First-principles data

Measurements on Ga0.2In0.8P (alloy, F-43m) find a band gap of 1.54 eV (single crystal, 300 K, direct, absorption). At the HSE06 level, the indium gallium phosphide In4GaP5 (I-4, #82) shows a calculated band gap of 1.61 eV.